Computed values

Within transition-state theory on rev-vdW-DF2//r²SCAN+rVV10, the reaction MoOF4 → MoOF3* + F* at a full inhibitor layer of bis(dimethylamino)dimethylsilane (bound by SiMe2(NMe2)2 + H* → SiC4H12N* + C2H7N; 2.1 per nm²) on amorphous SiO2 with 4.1 OH per nm² (1.45 nm² cell, gas at 10 Pa) (remark: not checked against measurements; from a constrained structure, not a true saddle; one patch of a glass that a learned potential made; the slab has a lower form; with estimated vibrations) is found to have a log10 of the surface reaction rate constant relative to the adsorbed state, k in s⁻¹, T = 400 °C of -0.2.